DFT results

Rb6Si2O7 [P21/c]
functional: r²SCAN shifted to the HSE06 gap
n(0): 1.61
ion-clamped dielectric constant: 2.58
real refractive index (589 nm): 1.62
long-wavelength birefringence: 0.005
589 nm birefringence: 0.006
Abbe's number: 55

ZnFeGeO4 [P4122]
functional: r²SCAN+U
volume per atom: 10.5 Å³/atom

WCr3Li2O8 [Cc]
functional: r²SCAN+U
DOS effective mass md* of the conduction band: 5.8 m0
effective density of states in the conduction band at 300 K: 3.5e+20 per cm³
ΔE to next CB (same spin): 0.00 eV
energy of the opposite-spin conduction band minimum above the CBM: 0.43 eV
effective mass (holes): 2.4 m0
valence band DOS mass: 1.5 m0

GaAu4Cu3 [Cmmm]
functional: r2SCAN
mean Bader atomic volume of copper: 11.2 Å^3
mean Bader atomic volume of gold: 19.4 Å^3
mean Bader atomic volume of gallium: 15.6 Å^3

Al2TlNaCl8 [R-3]
functional: r²SCAN+rVV10 shifted to the HSE06 gap
refractive index perpendicular to the c axis at 589 nm: 1.75
RI at 589 nm (along c): 1.74

V2O4H [Pm]
functional: r²SCAN+U
calculated band gap: 0.46 eV

Rh2Y [P6_3/mmc]
functional: r2SCAN
interband ε2 at 3 eV: 19
interband ε2 at 5 eV: 7.1

PdAg2Cl2F2 [Cmce]
functional: r2SCAN
EFG Vzz (F): 15.0 ×10²¹ V/m²
F-site field-gradient asymmetry parameter: 0.46

Nb2TaSb [P4_2/mmc]
functional: r2SCAN
density of states at the Fermi level: 0.33 per eV per atom

GaCoLa2Sb [P4/mmm]
functional: r²SCAN+rVV10
ρ × λ (worst axis): 23.3 ×10⁻¹⁶ Ω m²

CuPd8Ca3 [R3m]
functional: r2SCAN
bare conduction-electron plasma energy Ep: 3.53 eV
lowest principal unscreened plasma frequency: 3.22 eV
position of the lowest plasmon resonance: 9.14 eV
quasi-static Q_LSPR (−ε1/ε2) at 633 nm: 0.48
opaque-surface solar absorptance α_sol: 37 %
visible light transmittance of a 10 nm film: 32 %

C12H10N4O3 [P-1]
functional: r²SCAN+rVV10
N 2p PDOS per atom integrated over occupied states: 3.2
band center ε_2p − E_VBM of occupied N states: -5.61 eV

RuFeTaSc [P4mm]
functional: r2SCAN
d(log moment)/d(log volume): 3.52
bulk modulus (K): 173 GPa

VYGe3 [P6_3/mmc]
functional: r2SCAN
average partial charge on yttrium by Bader partitioning: 1.74 e
average partial charge on vanadium by Bader partitioning: 0.86 e
average partial charge on germanium by Bader partitioning: -0.86 e

AuGe2Te4 [P-42m]
functional: r²SCAN+rVV10
calculated Eg^SOC: 0.00 eV

Au2Ca [P6/mmm]
functional: r2SCAN
interband ε2 at 0.5 eV: 11
interband ε2 at 0.75 eV: 2.8
interband ε2 at 1 eV: 1.4
interband ε2 at 1.25 eV: 4.0
interband ε2 at 1.5 eV: 14
interband ε2 at 2 eV: 9.5

Zn3AuIrRhZr3 [P-6]
functional: r2SCAN
density of states at the Fermi level: 0.55 per eV per atom

Dy3CeRb3Se8 [R-3m]
functional: r²SCAN+rVV10 shifted to the HSE06 gap
remark: 4f levels left out
calculated blueshift of the absorption onset from the bandgap: 0.41 eV
direct absorption onset at α = 10 μm⁻¹: 2.58 eV
optical absorption coefficient for vertical transitions at a wavelength of 589 nm: 0.15 per μm
theoretical maximum power conversion efficiency of a 0.5 μm thick solar cell from direct absorption: 14.4 %

ZnCd3Se4 [P-43m]
functional: GW (G0W0 from r²SCAN)
calculated minimum direct energy gap: 1.89 eV
quasiparticle residue at the top of the valence band: 0.77
quasiparticle weight at the conduction band minimum: 0.81
calculated Eg^SOC: 1.77 eV
calculated minimum direct band gap with spin-orbit coupling: 1.77 eV

CuPt6Pd5 [Immm]
functional: r2SCAN
average imaginary part of the interband relative permittivity (800–2500 nm): 63

AsTeSe4 [C2/m]
functional: r²SCAN+rVV10
ωp: 3.34 eV
root-mean-square Fermi velocity: 4.93 ×10⁵ m/s
ρ0 × λ: 22.5 ×10⁻¹⁶ Ω m²
lowest plasma frequency ωp: 2.94 eV
ωp,max: 3.56 eV
product of bulk resistivity and mean free path (ρ0λ) along the optimal axis: 20.0 ×10⁻¹⁶ Ω m²

Ga4RhNi2La [R-3m]
functional: r2SCAN
mean Bader atomic volume of lanthanum: 23.9 Å^3
mean Bader atomic volume of nickel: 14.6 Å^3
mean Bader atomic volume of rhodium: 16.3 Å^3
mean Bader atomic volume of gallium: 15.9 Å^3

Ti6In2H [Fm-3m]
functional: r2SCAN
real permittivity ε′ at 633 nm: -1.8
dielectric loss factor ε″ at 633 nm wavelength: 20

C8H2Mn2O6 [R-3]
functional: HSE06
calculated band gap: 2.85 eV